Calculations on orthorhombic Ba₃CaCo₂Na₂N₂ [Fmmm] with PBEsol+DMFT yield a largest lasting moment of a d shell in the paramagnet of 0.576 μB, a largest instantaneous moment of a d shell of 1.602 μB and a mass enhancement of the quasiparticles of 1.593.